First-principles data

Formula	Symmetry	System	Method	Remark	Result
ZnSe	F-43m	He migration by the interstitial mechanism, zinc-blende, charge 0	DFT-r2SCAN	-	three-dimensional migration energy 0.65 eV
zircon-type hafnium silicate	-	C_i diffusion, 4+ charge state	DFT-HSE06	this method missed its lab check	migration barrier along [0 0 1] 2.06 eV
Y2O3	Ia-3	Co migration by the interstitial mechanism, bixbyite, charge +1, unpaired electrons: 2	DFT-HSE06	-	three-dimensional migration energy 1.13 eV
diamond-cubic carbon	-	interstitial vanadium diffusion, neutral charge state, unpaired electrons: 1	DFT-r2SCAN	-	three-dimensional diffusion barrier 2.11 eV
β-gallium oxide	-	Mn_i diffusion, 3+ charge state, unpaired electrons: 4	DFT-r2SCAN	this method missed its lab check	migration barrier along [0 1 0] 0.60 eV
rutile titanium dioxide	-	Na_i diffusion, 1+ charge state	CCSD(T) embedded in RPA+	this method missed its lab check	migration barrier along [0 0 1] 0.05 eV
rhombohedral lithium tantalate	-	Na_i diffusion, 1+ charge state	RPA+ on r²SCAN's orbitals	this method missed its lab check	three-dimensional diffusion barrier 2.29 eV
GeO2	-	Zn migration by the interstitial mechanism, α-quartz, charge +2	DFT-HSE06	this method missed its lab check	migration barrier along [0 0 1] 0.21 eV
wurtzite aluminum nitride	-	Cr_i diffusion, 3+ charge state, unpaired electrons: 3	RPA+ on HSE06's orbitals	this method missed its lab check	diffusion barrier in the (0 0 1) plane 2.52 eV
InGaAs2	-	Sb migration by the interstitial mechanism, ordered zinc-blende, charge +1	DFT-r2SCAN	The search reached its limit of time before it had tried every likely hop, so a lower path is likelier than usual	migration barrier along [1 0 0] 0.95 eV
HfO2	P21/c	S migration by the vacancy mechanism, monoclinic, on O's site, paired with a vacancy of O, charge +2	DFT-HSE06	-	migration energy in the (1 0 0) plane 2.47 eV
rock salt magnesium oxide	-	vacancy-assisted diffusion of substitutional Ga on Mg sites, 1- charge state	RPA+ on HSE06's orbitals	this method missed its lab check	three-dimensional diffusion barrier 2.04 eV